Ni9O14 (space group C2) by r2SCAN+U -> cell volume per atom 10.2 Å^3/atom
barium cyanamide (space group C2/m) by r2SCAN+rVV10 -> cell volume per atom 19.9 Å^3/atom
Sr2Al(PO4)(OH)4 (space group I-4) by r2SCAN meta-GGA -> cell volume per atom 11.1 Å^3/atom
Bi6Hf9Te16 (space group P-3) by r2SCAN+rVV10 -> cell volume per atom 32.3 Å^3/atom